{"compound": "Mg2Ir", "space_group": "I4/mcm", "method": "r²SCAN", "calculated band gap with spin-orbit coupling [eV]": 0.00}
{"compound": "CaSeO3", "space_group": "P2_1/c", "method": "r²SCAN", "mean electron mass [electron masses]": 1.50}
{"compound": "La2Ir4SbAs3", "space_group": "P-4m2", "method": "r²SCAN", "elastic constant (C11) [GPa]": 206, "elastic constant (C12) [GPa]": 115, "elastic constant (C13) [GPa]": 137, "elastic constant (C33) [GPa]": 223, "elastic constant (C44) [GPa]": 69.5, "elastic constant (C66) [GPa]": 70.5}
{"compound": "Ta2FeSi2", "space_group": "C2/m", "method": "r²SCAN", "sizes of spin moments (with spin-orbit coupling, Fe) [μB]": 0.76}